Computed values

At the PET-OMat-S (machine-learned potential) level, the (11-20) surface of CuZnSSe (space group P3m1) (3.8 Å film) shows a surface energy of 0.33 J/m².
At the DFT-r2SCAN level, Hf4N6TiZr (space group Cm) shows a lattice constant a of 16.48 Å, a lattice constant b of 3.170 Å, a lattice constant c of 5.508 Å and a β of the conventional cell of 109.5 °.
According to DFT-PBE, O_N (site 1 of 2) in CHf5N4 (space group R-3m) (25% O doping) has a density of states within about 0.4 eV of the Fermi level of 0.312 states/eV per atom.
At the DFT-PBE level, Cl_O in Cd2O4Zr (space group I4_1/amd) (1 in every 16 substituted) shows a lattice constant a of 6.782 Å, a lattice constant c of 9.402 Å, a mean distance from the doped site to its nearest neighbour of 2.718 Å and a change in volume per atom of 5.936 %.
At the r2SCAN+rVV10 level, Fe3Ni2 (space group C2/m) shows a density of states within about 0.2 eV of the Fermi level of 0.750 states/eV per atom, a spin polarisation near the Fermi level of -63.55 % and a largest spin moment on one atom of 2.882 μB. Measurements on Fe0.6Ni0.4 (alloy, Fm-3m) find an ordered moment of 2.44 μB (polycrystal, for Fe, 298 K, disordered, neutron scattering).
According to DFT (LDA), TiB (space group Pnma) has a density of states within about 0.2 eV of the Fermi level of 0.500 states/eV per atom.
According to LAK, Sb substituting for Se (site 1 of 2) in Cd3Se2Te (space group P21) (1 in 8) (remark: doubtful: it includes the strain energy of another functional's geometry) has a substitution energy of 2.40 eV.
According to DFT-PBEsol, the (11-20) NiAs-type CrTe surface (space group P6_3/mmc) (6.0 Å thick layer) has a net magnetic moment of 1.86 μB per atom.
At the PET-OMat-S (machine-learned potential) level, AuGe2Ru (space group Pmn2_1) shows a formation energy of -0.06 eV per atom.
According to r2SCAN+rVV10, PbS4Se2Sn5 (space group Amm2) has a volume of 25.7 Å³ per atom.
According to HSE06@PBE, Ge2MgO6Zn (space group R3) has a calculated widest gap near the Fermi level of 4.528 eV and a calculated gap between filled and empty levels of 4.528 eV.
At the PET-OMat-S+D3(BJ) (machine-learned potential) level, neutral V_Al in AlGaP2 (space group P3m1) (36-atom supercell, referenced to the pure elements) shows a formation energy of 5.05 eV.
According to PET-OMAD-S (machine-learned potential), Pb3Sn (space group C2/m) (remark: doubtful) has a formation energy of 0.00 eV per atom.
At the DFT-r2SCAN level, Sb_Sn (4-fold site) in N4Sn3 (space group I4_1/amd) (1 in every 12 substituted) shows a calculated gap between filled and empty levels of 0.000 eV.
According to DFT (LDA), the (1 1 0) rock salt FK surface (9.4 Å thick layer) has an electron affinity of 1.11 eV.
According to vdW-DF-cx, a freestanding sheet of Cl3Y (space group C2/m) (2 layers thick) (remark: doubtful) has a hole mass (harmonic mean over directions) of 2.801 m_e.